Computed values

| crystal | space group | case | method | remark | result |
|---|---|---|---|---|---|
| low-cristobalite SiO2 (101) facet terminated by single silanols at 4.9/nm² | - | N atom (in C8H19N2OW; bonded to C and W; one of 2 alike) of the adsorbed product of the step O-W(NtBu)2(NMe2)* + H2O → O-W(NtBu)2(OH)* + HNMe2 (earlier: W(NtBu)2(NMe2)2 binds at O-H and loses NMe2 as HNMe2), coverage = 0.61/nm2 | HSE06 ΔSCF on r2SCAN+rVV10 geometries | not checked against measurements; the product may have lower forms | core-level N 1s binding-energy shift (relative to N bonded to C and W in gaseous W(NtBu)2(NMe2)2) 0.66 eV |
| TiN(001)/monoclinic ZrO2(010)/TiN(001) capacitor with excess oxygen (5.5 atoms/nm²) | - | N atom (bonded to 5 Ti at 2.03 to 2.27 Å; 3.1 Å from the defect's centre; in the electrode's outer plane) at interstitial O (1.8 Å into the monoclinic ZrO2(010) from the electrode's outer plane) in a stack | PBEsol ΔSCF on r2SCAN geometries | atoms' shifts narrowly missed their lab check; one small model of the interface; includes a wider rearrangement of the stack | N 1s core-level shift (CLS) referenced to the same atom in the defect-free cell -0.17 eV; N 1s initial-state shift referenced to the same atom without the defect -0.21 eV; final-state contribution to the N 1s core-level shift relative to the same atom without the defect 0.04 eV |
| clean Ru(0001) surface | - | N atom (bonded to N and O, and to Ru of the surface) of intact adsorbed N2O, coverage = 0.99/nm2 | RPBE ΔSCF on r2SCAN+rVV10 geometries | not checked against measurements; at best metastable, as a reacted form is lower | core-level N 1s binding-energy shift (relative to N bonded to N and O in gaseous N2O, after adding the adsorbate-free surface's work function) -8.21 eV |
| wurtzite GaN | P63mc | Cl on N's site, charge +2, atom: N with 4 Ga at 1.89 to 1.97 Å, 3.3 Å from the defect | PBEsol ΔSCF on r2SCAN geometries | such values missed their lab check | change in nitrogen 1s binding energy from its perfect-crystal value 0.91 eV |